First-principles data

r2SCAN+rVV10 run on MoTe2(0001) [P63/mmc] with a Hf2N2S(0001) [P-3m1] overlayer finished: work of separation (WoS) = 0.57 J m⁻², shortest film–substrate distance = 3.24 angstrom, potential step due to the interface dipole = 0.84 eV
r2SCAN+rVV10 run on Ba3As14(010) [P21/c] with a NbAu2(11-20) [P6/mmm] overlayer finished: shortest film–substrate distance = 2.48 angstrom, potential step due to the interface dipole = 0.09 eV